DFT results

| crystal | system | method | remark | solute binding energy relative to a substitutional site in bulk Mo, negative if bound [eV] |
|---|---|---|---|---|
| Sc at the Σ3 (110) twist grain boundary in bcc Mo | substituting on the most compressed Mo site, one solute atom per 0.84 nm² | DFT (r2SCAN) | this method missed its lab check | 0.15 |